Calculated properties

With DFT (r2SCAN), we obtain for hexagonal cadmium selenide [P6$_{3}$mc] (wurtzite structure, in tension along [2-1-10], other stresses relaxed) (remark: on a coarse k-mesh that may miss the band edges) a band gap (at r2SCAN's highest stress) of 0.96 eV.
Calculations on the reactant complex of the gas-phase reaction MoCp2 + Si(OH)2(OSiH3)2 → MoH(OSi(OH)(OSiH3)2)Cp2 (triplet; second reactant: a molecular model of a geminal silanol; surface modeled: silica) with PW6B95-D3(BJ)//ωB97X-D3(BJ) (remark: not checked against measurements) yield an enthalpy at 298 K relative to the separated reactants of -43.8 kJ/mol.